| Crystal | Symmetry | Functional | Density [g/cm³] | Mean distance to the nearest neighbour [Å] | Lattice constant a [Å] | Lattice constant c [Å] | Mean distance from the Ga site to its 6 nearest neighbours [Å] |
|---|---|---|---|---|---|---|---|
| LaYGa2O6 | P4/mmm | DFT (PBEsol) | 6.854 | 2.064 | 3.829 | 7.653 | 1.914 |